Calculated properties

With r2SCAN+U, we obtain for Bi7Cu16SeO32 (C2, No. 5) a mass per unit volume of 7.89 g cm⁻³, an energy above the lowest-energy combination of other phases of 74 meV/atom and a total density of states (TDOS) at EF of 0.09 per eV per atom.
Calculations on ordered AgTe0.5Se0.5 (Cm, No. 8) with r2SCAN+rVV10 yield a mass per unit volume of 6.63 g cm⁻³, an energy above the lowest-energy combination of other phases of 104 meV/atom, a cohesion energy of 2.88 eV/atom and a total density of states (TDOS) at EF of 0.20 per eV per atom.
With r2SCAN+rVV10, we obtain for Cu2CdSiSe4 (I-42m) a mass per unit volume of 5.49 g cm⁻³, an energy above the lowest-energy combination of other phases of -1 meV/atom and a cohesion energy of 3.61 eV/atom.
Calculations on NbZnAl2 (P4/mmm, No. 123) with r2SCAN yield a mass per unit volume of 5.76 g cm⁻³, a cohesion energy of 4.11 eV/atom and a total density of states (TDOS) at EF of 0.367 per eV per atom.